formula & symmetry & case & method & remark & result \\
\hline
alpha-SrTa₂O₆ & - & Br_O (site 2 of 4), 1 in every 24 substituted & DD-r²SCANH & - & total spin moment ms of the cell 1 Bohr magnetons; maximum site-projected spin moment 0.179 Bohr magnetons \\
rhombohedral KInCl₃ & R3̄, No. 148 & Pb_In (site 2 of 2), 25% Pb substitution & r²SCAN+rVV10 & - & total spin moment ms of the cell 1 Bohr magnetons; maximum site-projected spin moment 0.325 Bohr magnetons \\
VPt2Se4Te2 & C2/m & neutral V-on-Te antisite, 27-atom cell & HSE12 & - & total spin moment ms of the cell 7.527 Bohr magnetons; maximum site-projected spin moment 2.108 Bohr magnetons \\
monoclinic Mn₂VPO₇ & Cm, No. 8 & Liᵢ⁰, 33-site supercell & DFT-r2SCAN & - & total spin moment ms of the cell 31 Bohr magnetons; maximum site-projected spin moment 4.249 Bohr magnetons \\
NaGaBr4 & Pnma & Te substituting for Br (site 1 of 3), 1 in 16 & MN15-L & - & total spin moment ms of the cell 1 Bohr magnetons; maximum site-projected spin moment 0.522 Bohr magnetons \\
scheelite-type SrMoO₄ & I4₁/a, No. 88 & Y_Mo, 25% Y substitution & AK13 & - & total spin moment ms of the cell 3 Bohr magnetons; maximum site-projected spin moment 0.735 Bohr magnetons \\
hexagonal KZnSb & P6̄m2, No. 187 & Al_Zn, 1 in every 8 substituted & DFT-HSE06 & doubtful & total spin moment ms of the cell 0.250 Bohr magnetons; maximum site-projected spin moment 0.015 Bohr magnetons \\
rhombohedral Ca₃ZnMnO₆ & R3̄c, No. 167 & Co_Zn, 1 in every 4 substituted & DFT-r2SCAN & not the ground state & total spin moment ms of the cell 15 Bohr magnetons; maximum site-projected spin moment 2.645 Bohr magnetons \\
rhombohedral In₃GaAs₄ & R3m, No. 160 & Hᵢ⁰, 48-site supercell & DFT-HSE06 & doubtful & total spin moment ms of the cell 0.000 Bohr magnetons; maximum site-projected spin moment 0.000 Bohr magnetons \\
tetragonal Sr₅Cu₂O₈ & I4/mmm, No. 139 & Nᵢ⁰, 45-site supercell & DFT-r2SCAN & - & total spin moment ms of the cell 1 Bohr magnetons; maximum site-projected spin moment 0.501 Bohr magnetons \\
tetragonal Ga₅As₄Sb & I4̄, No. 82 & Ga_Sb⁰, 40-site supercell & DFT-PBEsol & doubtful & total spin moment ms of the cell 0.165 Bohr magnetons; maximum site-projected spin moment 0.021 Bohr magnetons \\
trigonal Ga₆P₄AsSb & P3m1, No. 156 & Ge_P (site 4 of 4), 1 in every 16 substituted & r²SCAN+D3(BJ) & doubtful & total spin moment ms of the cell 0.001 Bohr magnetons; maximum site-projected spin moment 0.000 Bohr magnetons \\
orthorhombic MgCoF₄ & Cmmm, No. 65 & O_F (next to 1 Co and 2 Mg), 6.25% O doping, +1% biaxial strain in the (001) plane ({001} in the parent tetragonal cell) & WC & - & total spin moment ms of the cell 13 Bohr magnetons; maximum site-projected spin moment 2.844 Bohr magnetons \\
tetragonal YbMnSb₂ & P4/nmm, No. 129 & Mo_Mn, 1 in every 8 substituted & DFT-PBEsol & doubtful: the moment doesn't fit the electron count, so bands are partly filled on this k-mesh & total spin moment ms of the cell 1.427 Bohr magnetons; maximum site-projected spin moment 3.368 Bohr magnetons \\
tetragonal Mn₃O₄ & I4₁/a, No. 88 & Vac_O⁰, 28-site supercell & LDA+U & - & total spin moment ms of the cell 12 Bohr magnetons; maximum site-projected spin moment 4.597 Bohr magnetons \\
orthorhombic K₂Li₂ZrTe₄ & C222, No. 21 & Nb_Zr, 1 in every 4 substituted & DFT-r2SCAN & - & total spin moment ms of the cell 1 Bohr magnetons; maximum site-projected spin moment 0.729 Bohr magnetons \\
spinel ZnGa₂O₄ & - & Rh_Zn, 1 in every 4 substituted & r²SCAN+rVV10 & - & total spin moment ms of the cell 3 Bohr magnetons; maximum site-projected spin moment 2.000 Bohr magnetons \\
orthorhombic Ga₅P₃As₂ & Imm2, No. 44 & Vac_Ga⁰ (next to 3 As and 1 P), 50-site supercell & DFT-r2SCAN & doubtful: the moment doesn't fit the electron count, so bands are partly filled on this k-mesh & total spin moment ms of the cell 0.719 Bohr magnetons; maximum site-projected spin moment 0.233 Bohr magnetons \\
CaAl2B2O7 & R32 & Ge substituting for Al, 1 in 8 & DFT-r2SCAN & doubtful: the cell isn't fully relaxed & total spin moment ms of the cell 1 Bohr magnetons; maximum site-projected spin moment 0.172 Bohr magnetons \\
monoclinic Ga₃AlBAs₅ & Cm, No. 8 & Fe_Ga (site 2 of 3), 1 in every 15 substituted & DFT-PBEsol & doubtful: the moment doesn't fit the electron count, so bands are partly filled on this k-mesh & total spin moment ms of the cell 3.758 Bohr magnetons; maximum site-projected spin moment 2.841 Bohr magnetons \\
scheelite ScVO₄ & - & Cu_V, 1 in every 10 substituted & DFT (LDA) & - & total spin moment ms of the cell 2.003 Bohr magnetons; maximum site-projected spin moment 0.385 Bohr magnetons \\
Ruddlesden-Popper Ba₂SnO₄ & - & Mo_Sn, 1 in every 5 substituted & PBEsol+U & - & total spin moment ms of the cell 2.001 Bohr magnetons; maximum site-projected spin moment 1.798 Bohr magnetons \\
monoclinic Co₃Se₄O₁₀Cl₂ & C2/m, No. 12 & Cu_Co (site 2 of 2), 1 in every 6 substituted & DFT-PBEsol & - & total spin moment ms of the cell 16 Bohr magnetons; maximum site-projected spin moment 2.560 Bohr magnetons \\
rhombohedral Sn₃Ge₂SiN₈ & R3m, No. 160 & Vac_N⁰ (site 4 of 4), 56-site supercell & HISS & doubtful & total spin moment ms of the cell 1 Bohr magnetons \\